First-principles data

At the r2SCAN+rVV10 level, MnLiI3 (R-3) shows a highest magnetic moment on any atom of 4.54 Bohr magnetons, a magnetization of 0.00 T and a FM stabilisation energy against the most favourable competing order of -3.3 meV per magnetic atom. At the r2SCAN+rVV10 level, the (001) surface of CuGa3As2Se2 (P-4m2) (remark: may be polar) shows a γ_surf of 1.20 J/m².